Task: estimate the r²SCAN + SOC result for hole-type charge carriers in AlSiTe [R-3m] (remark: The undoped crystal's own electrons and holes change the coefficient by 10 μV/K or more up to 10¹⁸ per cm³ at 900 K, and the second set's often at heavier doping and lower temperature too. Those values hang on the gap, and on giving electrons and holes the same relaxation time. r2SCAN usually makes a gap too narrow. HSE06 gives these bands a gap of 1.44 eV).
Answer: Seebeck coefficient at 900 K (doping 1e+18 per cm³) 542 μV/K, Seebeck coefficient at 900 K (doping 1e+19 per cm³) 358 μV/K and Seebeck coefficient at 900 K (doping 1e+20 per cm³) 173 μV/K

Q: What does r²SCAN + SOC give for negative charge carriers (e⁻) in HfIn2S3 [P21/m] (remark: The undoped crystal's own electrons and holes change the coefficient by 10 μV/K or more up to 10¹⁹ per cm³ at 300 K, up to 10²⁰ at 600 K and up to 10²⁰ at 900 K, and the second set's often at heavier doping and lower temperature too. Those values hang on the gap, and on giving electrons and holes the same relaxation time. r2SCAN usually makes a gap too narrow. HSE06 gives these bands a gap of 0.11 eV)?
A: The Seebeck coefficient at 900 K (doping 1e+18 per cm³) is -35 μV/K, the Seebeck coefficient at 900 K (doping 1e+19 per cm³) is -45 μV/K, the Seebeck coefficient at 900 K (doping 1e+20 per cm³) is -120 μV/K and the Seebeck coefficient at 900 K (doping 1e+21 per cm³) is -91 μV/K.

Q: What does HSE06 + SOC give for negative charge carriers (e⁻) in ThGeS [I4/mmm]?
A: The Seebeck coefficient at 900 K (doping 1e+18 per cm³) is 57 μV/K, the Seebeck coefficient at 900 K (doping 1e+19 per cm³) is 57 μV/K, the Seebeck coefficient at 900 K (doping 1e+20 per cm³) is 59 μV/K and the Seebeck coefficient at 900 K (doping 1e+21 per cm³) is 24 μV/K.

Task: estimate the r²SCAN + SOC result for electrons in Rb2U3O8(TeO3)2 [P-1] (remark: The electrons are so heavy that they may hop rather than move in bands, which the calculation assumes).
Answer: Seebeck coefficient at 900 K (doping 1e+18 per cm³) -858 μV/K, Seebeck coefficient at 900 K (doping 1e+19 per cm³) -664 μV/K, Seebeck coefficient at 900 K (doping 1e+20 per cm³) -465 μV/K and Seebeck coefficient at 900 K (doping 1e+21 per cm³) -264 μV/K

Q: What does HSE06 + SOC give for negative charge carriers (e⁻) in ordered CaSe0.2S0.8 [C2/m]?
A: The Seebeck coefficient at 900 K (doping 1e+18 per cm³) is -638 μV/K, the Seebeck coefficient at 900 K (doping 1e+19 per cm³) is -440 μV/K, the Seebeck coefficient at 900 K (doping 1e+20 per cm³) is -248 μV/K and the Seebeck coefficient at 900 K (doping 1e+21 per cm³) is -86 μV/K.

Task: estimate the r²SCAN + SOC result for hole-type charge carriers in cinnabar-type mercury selenide [P3221] (remark: The undoped crystal's own electrons and holes change the coefficient by 10 μV/K or more up to 10¹⁸ per cm³ at 900 K, and the second set's often at heavier doping and lower temperature too. Those values hang on the gap, and on giving electrons and holes the same relaxation time. r2SCAN usually makes a gap too narrow. HSE06 gives these bands a gap of 1.40 eV).
Answer: Seebeck coefficient at 900 K (doping 1e+18 per cm³) 511 μV/K, Seebeck coefficient at 900 K (doping 1e+19 per cm³) 546 μV/K, Seebeck coefficient at 900 K (doping 1e+20 per cm³) 352 μV/K and Seebeck coefficient at 900 K (doping 1e+21 per cm³) 162 μV/K

Task: estimate the HSE06 + SOC result for negative charge carriers (e⁻) in TaInZn2N4 [Pmn21].
Answer: Seebeck coefficient at 900 K (doping 1e+18 per cm³) -557 μV/K, Seebeck coefficient at 900 K (doping 1e+19 per cm³) -360 μV/K and Seebeck coefficient at 900 K (doping 1e+20 per cm³) -174 μV/K

Q: What does HSE06 + SOC give for negative charge carriers (e⁻) in potassium tungstate [C2/m]?
A: The Seebeck coefficient at 900 K (doping 1e+18 per cm³) is -580 μV/K, the Seebeck coefficient at 900 K (doping 1e+19 per cm³) is -383 μV/K, the Seebeck coefficient at 900 K (doping 1e+20 per cm³) is -197 μV/K and the Seebeck coefficient at 900 K (doping 1e+21 per cm³) is -72 μV/K.

Q: What does r²SCAN + SOC give for hole-type charge carriers in AgGeNbO5 [C2/c] (remark: The holes are so heavy that they may hop rather than move in bands, which the calculation assumes)?
A: The Seebeck coefficient at 900 K (doping 1e+18 per cm³) is 828 μV/K, the Seebeck coefficient at 900 K (doping 1e+19 per cm³) is 630 μV/K, the Seebeck coefficient at 900 K (doping 1e+20 per cm³) is 431 μV/K and the Seebeck coefficient at 900 K (doping 1e+21 per cm³) is 231 μV/K.

Q: What does r²SCAN + SOC give for hole-type charge carriers in Ag2SrGeSe2S2 [C2] (remark: The undoped crystal's own electrons and holes change the coefficient by 10 μV/K or more up to 10¹⁸ per cm³ at 900 K, and the second set's often at heavier doping and lower temperature too. Those values hang on the gap, and on giving electrons and holes the same relaxation time. r2SCAN usually makes a gap too narrow. HSE06 gives these bands a gap of 1.09 eV)?
A: The Seebeck coefficient at 900 K (doping 1e+18 per cm³) is 185 μV/K, the Seebeck coefficient at 900 K (doping 1e+19 per cm³) is 328 μV/K and the Seebeck coefficient at 900 K (doping 1e+20 per cm³) is 158 μV/K.

Task: estimate the HSE06 + SOC result for hole-type charge carriers in CuY3GeS7 [P63].
Answer: Seebeck coefficient at 900 K (doping 1e+18 per cm³) 705 μV/K, Seebeck coefficient at 900 K (doping 1e+19 per cm³) 506 μV/K, Seebeck coefficient at 900 K (doping 1e+20 per cm³) 310 μV/K and Seebeck coefficient at 900 K (doping 1e+21 per cm³) 122 μV/K

Task: estimate the HSE06 + SOC result for electrons in Cd2GeAs4 [Pnma].
Answer: Seebeck coefficient at 900 K (doping 1e+18 per cm³) -410 μV/K, Seebeck coefficient at 900 K (doping 1e+19 per cm³) -365 μV/K, Seebeck coefficient at 900 K (doping 1e+20 per cm³) -199 μV/K and Seebeck coefficient at 900 K (doping 1e+21 per cm³) -56 μV/K